Simulation summary

MgPd8Al2 (Immm) by r²SCAN → states at the Fermi level 0.30 per eV per atom